DFT results

Crystal & Space group & Method & Shear modulus G [GPa] & Young's modulus [GPa] \\
\hline
TaMnCo2 & Fm-3m & r²SCAN & 102 & 262 \\